Calculated properties

Compound; Space group; System; Theory; Remark; Result
Ca2Mg3Pd; R-3m; -; r2SCAN+rVV10; doubtful: it includes the strain energy of another functional's geometry; ΔHf -0.3 eV per atom
Ti2GaC MAX phase; P63/mmc; cobalt at the gallium position (Co_Ga), on 1 of 8 sublattice sites; DFT-HSE06; -; "DOS near EF (about ±0.4 eV) 0.321 states/eV per atom; spin polarization near EF 3.69 %; net spin magnetic moment per cell 2.634 Bohr magnetons; max. atomic spin moment ms 2.480 Bohr magnetons"
Hf3Co2Zn3; P31m; -; DFT-r2SCAN; -; DOS near EF (about ±0.4 eV) 0.639 states/eV per atom
Gd2Au2Sn; P4/mbm; (100) surface, 3.9 Å film; DFT-r2SCAN; doubtful; DOS near EF (about ±0.2 eV) 0.551 states/eV per atom
BeCu2Br4(100) slab; I-42m; thickness t = 5.6 Å; SCAN+rVV10; -; IP 5.8 eV
TaWS3Se; Cm; -; HSEsol; -; calculated energy band gap 0.0 eV
InAl5N4P2; Cm; neutral oxygen in an interstitial position (O_i), supercell size: 36 atoms, reference: pure elements; SevenNet-l3i5 (machine-learned potential); -; defect formation enthalpy ΔHf -3.2 eV
rock salt CaO; Fm-3m; germanium at the oxygen position (Ge_O), on 1 of 27 sublattice sites; DFT-r2SCAN; -; net spin magnetic moment per cell 2 Bohr magnetons
BiSe2; C2/m; freestanding sheet, number of layers: 2; rVV10; -; calculated energy band gap 0.8 eV
TlIn4I5; Immm; (100) surface, 4.8 Å film; HSE03; -; calculated smallest direct gap 3.180 eV
ZrAl3; C2/m; neutral Al vacancy (site 1 of 3), 32-atom cell; DFT-PBEsol; doubtful: it relaxed to a cell whose proportions differ from the given one's by over 8%; DOS near EF (about ±0.4 eV) 0.324 states/eV per atom
ZrMoO4(100) slab; Cmmm; thickness t = 10.0 Å; HISS; -; max. atomic spin moment ms 1.580 Bohr magnetons
Pd2P; Cmc21; tellurium at the phosphorus position (Te_P) (9-fold site), Te doping level: 25%; vdW-DF; -; DOS near EF (about ±0.4 eV) 0.353 states/eV per atom
Ti2CF2 MXene; -; -; rVV10; -; ΔHf -2.3 eV per atom
Zn4S3Te; Cm; As substituting for S (site 5 of 6), 1 in 12; r2SCANh; -; calculated highest occupied to lowest unoccupied eigenvalue gap 0.000 eV
Ba3MoO6; R-3; -; DFT-HSE06; -; "unit-cell parameter a 10.27 angstrom; lattice constant c 11.98 angstrom"
TaSi2; P3112; vanadium at the silicon position, on 1 of 18 sublattice sites; DFT-r2SCAN; -; "unit-cell parameter a 4.770 angstrom; lattice constant c 6.624 angstrom; ⟨dNN⟩ (dopant site, 14-fold coordination) 2.834 angstrom; volume change per atom 0.595 %"
CrZrTaC3(010) slab; Imm2; thickness t = 4.5 Å; DFT-HSE06; doubtful: it includes the strain energy of another functional's geometry; surface formation energy 1.6 J m-2
Sn2PtS3Se3; P3m1; phosphorus at the selenium position (P_Se) (site 1 of 3), on 1 of 12 sublattice sites; DFT-PBEsol; -; "net spin magnetic moment per cell 0.999 Bohr magnetons; max. atomic spin moment ms 0.319 Bohr magnetons"
YCo3Ir2; P6/mmm; -; DFT-PBEsol; -; magnetic moment per atom 0.8 μB/atom
Co5CuGa4; P4/mmm; (110) surface, 8.0 Å film; DFT-HSE06; doubtful: it includes the strain energy of another functional's geometry; surface formation energy 0.5 J m-2
TiCoSi4; R-3m; (11-20) surface, 9.0 Å film; DFT-HSE06; -; calculated energy band gap 0.0 eV
Y8As3PS4; R-3m; neutral sulfur vacancy (V_S) (site 2 of 2), 32-atom supercell; optPBE-vdW; -; DOS near EF (about ±0.4 eV) 0.353 states/eV per atom
K2AcLaS4; P2/m; neutral Cu interstitial, 32-atom cell, from the pure elements; DFT-HSE06; doubtful: it includes the strain energy of another functional's geometry; defect formation enthalpy ΔHf 2.2 eV
TaWMoSi6; I4mm; -; DFT-PBEsol; -; V/N 14 Å3/atom
MgLa2CBi; P4/mmm; tin at the magnesium position (Sn_Mg), on 1 of 6 sublattice sites; DFT-PBEsol; -; DOS near EF (about ±0.4 eV) 0.453 states/eV per atom
AgInSTe(010) slab; Cc; thickness t = 8.6 Å; DFT (LDA); -; calculated smallest direct gap 1.217 eV
Rb2RhF6(11-20) slab; P-3m1; thickness t = 8.8 Å; DFT-PBEsol; -; work function Φ 5.9 eV
La4SOSe4; Amm2; -; DFT-PBEsol; -; "threshold energy for strong absorption (10 per micrometer) 2.500 eV; reflectance (589 nm) 29.83 %; RI at 589 nm 3.374; imaginary refractive index (589 nm) 0.317; RI at 193 nm 1.853; imaginary refractive index (193 nm) 2.043"
La2Zr2GeO9; C2/m; phosphorus at the oxygen position (P_O) (site 3 of 7), on 1 of 18 sublattice sites; MACE-MPA-0 (machine-learned potential); -; substitutional energy 5.7 eV
Pt2Ni2Cu5Al(100) slab; C2; thickness t = 8.4 Å; EAM (force field); -; surface formation energy 1.9 J m-2
MgPt2Pd8; P-1; neutral Pd vacancy (site 4 of 4), 33-atom cell, from the pure elements; MACE-MPA-0 (machine-learned potential); -; defect formation enthalpy ΔHf 1.3 eV